{"formula": "anatase (TiO₂)", "case": "substitutional Cu on the Ti site, charge 0, spin 3/2, about C2v symmetry, nucleus: Ti with 6 O at 1.88 to 1.98 Å, 3.75 Å from the atom with the most spin, mean of 2 alike", "xc": "PBEsol on HSE06 geometries", "remark": "not checked against measurements; a lower, rearranged state exists", "⁴⁷Ti quadrupolar coupling constant [MHz]": -7.46}